First-principles data

According to rev-vdW-DF2, solid Ce(C13H32N3Si2)2(C6H16NSi) (C13H32N3Si2 has SMILES CC(C)N=C([N-]C(C)C)N([Si](C)(C)C)[Si](C)(C)C, C6H16NSi has SMILES CC(C)[N-][Si](C)(C)C) (P21/c molecular crystal with 4 formula units in the primitive unit cell) has an average Ce–N bond length of 2.484 Å, a minimum intermolecular H–H distance of 2.01 Å, an intermolecular d_min(C···H) of 2.79 Å and a minimum intermolecular C–C distance of 3.61 Å.